DFT results

CsHoS2 in P63/mmc was studied in HSE06 (remark: 4f levels left out), where its calculated least direct gap equals 3.68 eV.
BiFPo in R-3m was studied in vdW-DF-cx, where its calculated least direct gap equals 0.82 eV.